First-principles data

## Bi1 Cu1 S3 Sr1 (#11)
r2SCAN results
electron mass (along b): 0.22 m_e
electron mass (along a): 0.79 m_e
electron mass (normal to the ab plane): 16 m_e

## Al2 Fr2 O7 Sb2 (#164)
r2SCAN results
electron mass (in the ab plane): 0.65 m_e
electron mass (along c): 1.7 m_e

## Na2 Np2 Se6 U1 (#12)
r2SCAN+rVV10 results
electron mass (along b): 0.85 m_e
electron mass (along a): 1.5 m_e
electron mass (normal to the ab plane): 30 m_e

## Cd1 Cs4 Ge2 O7 (#2)
r2SCAN results
electron mass (at 15° from [111]): 0.41 m_e
electron mass (at 12° from [1−11]): 0.49 m_e
electron mass (at 13° from [10−1]): 0.56 m_e

## Cd1 Na2 O2 (#14)
r2SCAN results
electron mass (at 21° from [101]): 0.29 m_e
electron mass (along b): 0.39 m_e
electron mass (along [10−1]): 0.40 m_e

## H9 Na1 Rb1 Re1 (#62)
r2SCAN results
electron mass (along b): 2.0 m_e
electron mass (along c): 5.2 m_e
electron mass (along a): 9.9 m_e

## CsCeReN4 (P21/m)
r2SCAN results
electron mass (along b): 13 m_e
electron mass (at 3° from a): 25 m_e

## O12 Pu3 Sr1 Tl2 (#12)
r2SCAN results
electron mass (along b): 3.7 m_e
electron mass (at 8° from a): 33 m_e